Computed values

Within HSE, Ru (remark: without LO-TO splitting) is found to have a highest zone-center phonon frequency of 261 cm-1.
HfPtSi (Pnma) was studied in r²SCAN (remark: without LO-TO splitting), where its highest zone-center phonon frequency equals 398 cm-1.
Within PET-MAD-S 1.6 (machine-learned potential), RbLa2TlSe4 (P-6m2) is found to have an elastic constant C44 of 17.17 GPa, a Poisson's ratio (Hill average) of 0.271, a longitudinal speed of sound in a polycrystal of 3.177 km/s, a transverse speed of sound in a polycrystal of 1.782 km/s and an elastic Debye temperature of 183.5 K.
CsPSSe2 (Immm) was studied in HSE, where its calculated band gap equals 2.40 eV.